{"compound": "tetragonal intermetallic Co2WAl", "space_group": "P4/mmm", "method": "DFT-LDA", "heat of formation [eV per atom]": -0.38}
{"compound": "monoclinic intermetallic CuSn", "space_group": "P2_1/m", "method": "DFT-LDA", "remark": "without LO-TO splitting", "highest optical phonon frequency at Γ [1/cm]": 221}
{"compound": "tetragonal In2SiO", "space_group": "I-42d", "method": "MACE-MPA-0 (machine-learned potential)", "heat of formation [eV per atom]": -0.44}
{"compound": "tetragonal calcium aluminum nitride (Ca2AlN4)", "space_group": "I4/mmm", "method": "GGA-PBEsol", "remark": "without LO-TO splitting", "highest optical phonon frequency at Γ [1/cm]": 818}
{"compound": "HfS2", "space_group": "Fd-3m", "lab value": "HfS2 (P-3m1): band gap 1.96 eV (indirect)", "method": "HSE", "calculated energy gap [eV]": 1.40}
{"compound": "Ti2W", "space_group": "I4/mmm", "method": "PBEsol+DMFT", "largest long-lived d-shell local moment in the paramagnetic state [Bohr magnetons]": 0.195, "maximum instantaneous local moment of a d shell [Bohr magnetons]": 1.631, "mass enhancement m*/m": 1.154}
{"compound": "HfSe2", "space_group": "P63mc", "method": "rVV10", "V/N [A^3/atom]": 26.2}
{"compound": "wurtzite-stannite Cu2CdSiS4", "system": "uniaxial strain ∥ [010]: +0.75%", "method": "GGA-PBEsol", "lowest q = 0 optical phonon frequency ν_opt (minus sign if imaginary) [1/cm]": 50.11}